According to B3LYP, EuPd2Si2 [I4/mmm] has a volume of 18.9 Å³/atom.